First-principles data

compound & space group & case & theory & result \\
\hline
Sn$_2$InSbSe$_5$ & Cmc2$_1$ & - & rVV10 & volume 28.5 Å³/atom \\
V2MoRu3 & P4/mmm & (101) surface, 11.1 Å film & r2SCAN & work function 4.00 eV \\
TaNbMoS$_5$Se & P1 & - & HSE06+D3(BJ) & volume 17.8 Å³/atom \\
Cr$_2$Ta$_2$C$_3$ & P-1 & neutral Cr self-interstitial (Cr$_{i}$), 35-atom supercell & r²SCAN-L & density of states within about 0.4 eV of the Fermi level 0.542 states/eV per atom \\
Ir$_2$MnTe$_6$ & C2/m & - & PBEsol & bulk modulus 73 GPa \\
Si$_2$CGe & Cmm2 & substitutional As impurity at the Ge site (AsGe) (site 2 of 2), with 12.5% arsenic & r2SCAN & density of states within about 0.4 eV of the Fermi level 0.083 states/eV per atom \\
FeCo$_4$Pd$_4$Pt & Pmm2 & - & PBEsol & volume 12.8 Å³/atom \\
Ga$_2$PSb & I-42d & (110)-oriented surface, 12.3 Å thin film & r2SCAN & computed band gap 1.07 eV \\